* α-cristobalite SiO$_2$(101) slab bearing 4.9 single silanols (≡Si-OH) per square nanometer of surface, band of the symmetric C-H stretch of CH3 bonded to In (2 modes per cell) at the reacting site after the step O-SiMe3* + InMe3 → O-InMe2* + SiMe4 (earlier: SiMe3(NMe2) binds at O-H and loses NMe2 as HNMe2), cell covering 1.6 square nanometres: PBEsol (remark: such values missed their lab check in r2SCAN+rVV10; another conformer than in r2SCAN+rVV10; the product may have lower forms) mean harmonic wavenumber weighted by IR intensity 2967 cm^-1